Computed values

According to HSE, the V_In^{0} defect in tetragonal Ag2InLa5 (I4/mcm, tetragonal) (vs. pure elements, 32 atoms/cell) (remark: doubtful: it includes the strain energy of another functional's geometry) has a ΔE_f of 2.49 eV.
At the DFT-LDA level, trigonal O6PtSrTe (P312, trigonal) shows a mean electronic dielectric constant ε_∞ of 4.345, a directionally averaged long-wavelength refractive index of 2.084 and an optical birefringence (extraordinary minus ordinary) of -0.418.